Calculated properties

crystal & system & theory & remark & result \\
\hline
a-In–Ga–Zn–O with cation ratio In:Ga:Zn = 3:1:1 & O atom (bonded to 4 In; 2.67 Å from the defect) at an O vacancy holding one H (charge +1; as H on metal; the missing O was bonded to 1 In and 3 Zn; nearest metals In at 2.0 Å, Zn at 2.1 Å, Zn at 2.2 Å, Zn at 2.7 Å and Zn at 3.2 Å) & r2SCAN meta-GGA & such values missed their lab check; a learned potential made the glass & NQCC C_Q for ¹⁷O 3.03 MHz; EFG tensor asymmetry 0.74 \\
a-InGaZnO$_{4}$ at a low density of 5.24 g/cm³ & O atom (bonded to 1 In, 1 Ga and 1 Zn; 2.56 Å from the defect) at an O vacancy holding one H (charge -1; as H on metal; the missing O was bonded to 1 In, 1 Ga and 1 Zn; nearest metals In at 1.5 Å, Ga at 1.7 Å, Zn at 1.9 Å, Zn at 3.4 Å and Zn at 3.4 Å) & LAK on r2SCAN geometries & such values missed their lab check; a learned potential made the glass; metals trap two of the electrons, and in HSE06 such forms are almost never as stable as charge +1 & NQCC C_Q for ¹⁷O 4.43 MHz \\
a-In–Ga–Zn–O with cation ratio In:Ga:Zn = 1:1:2 & O atom (bonded to 3 In; 3.54 Å from the defect) at an O vacancy holding one H (charge -1; as H on metal; the missing O was bonded to 3 In and 1 Zn; nearest metals Zn at 1.9 Å, In at 2.2 Å, In at 2.6 Å, In at 3.1 Å and Zn at 3.7 Å) & LAK on r2SCAN geometries & such values missed their lab check; a learned potential made the glass; metals trap two of the electrons, and in HSE06 such forms are almost never as stable as charge +1; includes a lasting rearrangement of the glass & NQCC C_Q for ¹⁷O 3.32 MHz \\
a-In–Ga–Zn–O with cation ratio In:Ga:Zn = 2:1:1 & O atom (bonded to 2 In, 1 Ga and 1 Zn; 3.42 Å from the defect) at an O vacancy holding one H (charge -1; as H on metal; the missing O was bonded to 2 In and 2 Zn; nearest metals Zn at 1.5 Å, In at 2.1 Å, In at 2.2 Å, Zn at 2.4 Å and In at 3.4 Å) & LAK on r2SCAN geometries & such values missed their lab check; a learned potential made the glass; it may ionize in a larger cell; metals trap two of the electrons, and in HSE06 such forms are almost never as stable as charge +1 & NQCC C_Q for ¹⁷O -3.64 MHz \\
amorphous In-Ga oxide (In:Ga = 1:2) & O atom (bonded to 1 In and 2 Ga at 1.86 to 2.10 Å), defect-free, quenched sample 1 & LAK on r2SCAN geometries & such values missed their lab check; a learned potential made the glass & NQCC C_Q for ¹⁷O 5.93 MHz \\
In-Zn-O in the amorphous phase (In:Zn at. ratio 1:5) & O atom (bonded to 1 In and 3 Zn; 3.19 Å from the defect) at interstitial H (charge -1; as H on metal; nearest metals Zn at 1.6 Å, Zn at 1.7 Å, Zn at 2.7 Å, Zn at 2.8 Å and In at 2.8 Å) & r2SCAN meta-GGA & such values missed their lab check; a learned potential made the glass; usually not the lowest form at this charge & NQCC C_Q for ¹⁷O -1.17 MHz; EFG tensor asymmetry 0.78 \\
In-Zn-O in the amorphous phase (In:Zn at. ratio 1:1) & O atom (bonded to 3 In; to 4 In without the defect; 2.15 Å from the defect) at an O vacancy (charge +2; the missing O was bonded to 4 In; nearest metals In at 2.1 Å, In at 2.3 Å, In at 2.3 Å, In at 2.6 Å and Zn at 3.0 Å) & LAK on r2SCAN geometries & such values missed their lab check; a learned potential made the glass & NQCC C_Q for ¹⁷O 3.87 MHz \\
a-In–Ga–Zn–O with cation ratio In:Ga:Zn = 2:2:1 & O atom (bonded to 2 In and 1 Ga; 2.97 Å from the defect) (the lower in coupling of 2 such) at interstitial H (charge -1; as H on metal; nearest metals In at 1.9 Å, In at 2.0 Å, In at 2.8 Å, In at 3.1 Å and In at 3.4 Å) & LAK on r2SCAN geometries & such values missed their lab check; a learned potential made the glass; usually not the lowest form at this charge & NQCC C_Q for ¹⁷O 3.69 MHz \\
a-In–Ga–Zn–O with cation ratio In:Ga:Zn = 4:2:3 & O atom (bonded to 4 In; 3.94 Å from the defect) at interstitial H (charge -1; as a hydroxyl; nearest metals In at 2.6 Å, In at 2.7 Å, In at 2.8 Å, In at 2.8 Å and Zn at 3.1 Å) & r2SCAN meta-GGA & such values missed their lab check; a learned potential made the glass; it may ionize in a larger cell; metals trap two of the electrons, and in HSE06 such forms are almost never as stable as charge +1; includes a lasting rearrangement of the glass & NQCC C_Q for ¹⁷O 2.65 MHz; EFG tensor asymmetry 0.27 \\
a-In–Ga–Zn–O with cation ratio In:Ga:Zn = 5:1:3 & O atom (bonded to 3 In and 1 Zn; 3.09 Å from the defect) at an O vacancy holding two H (charge 0; as two H on metals; the missing O was bonded to 3 In and 1 Zn; nearest metals In at 2.0 Å, In at 2.5 Å, Zn at 2.5 Å, In at 2.7 Å and In at 2.8 Å) & r2SCAN meta-GGA & such values missed their lab check; a learned potential made the glass; includes a lasting rearrangement of the glass & NQCC C_Q for ¹⁷O 1.11 MHz; EFG tensor asymmetry 0.58 \\
a-In–Ga–Zn–O with cation ratio In:Ga:Zn = 1:3:2 & O atom (bonded to 2 Ga and 1 Zn at 1.82 to 1.99 Å), defect-free, quenched sample 5 & r2SCAN with semicore states & such values missed their lab check; a learned potential made the glass & NQCC C_Q for ¹⁷O 4.48 MHz \\
amorphous In-Ga-Zn oxide (In:Ga:Zn = 10:1:1) & O atom (bonded to 4 In; 2.81 Å from the defect) at an O vacancy holding one H (charge -1; as H on metal; the missing O was bonded to 3 In; nearest metals In at 2.1 Å, In at 2.2 Å, In at 2.4 Å, Ga at 2.9 Å and In at 3.5 Å) & r2SCAN meta-GGA & such values missed their lab check; a learned potential made the glass; it may ionize in a larger cell; metals trap two of the electrons, and in HSE06 such forms are almost never as stable as charge +1; includes a lasting rearrangement of the glass & NQCC C_Q for ¹⁷O -2.10 MHz; EFG tensor asymmetry 0.61 \\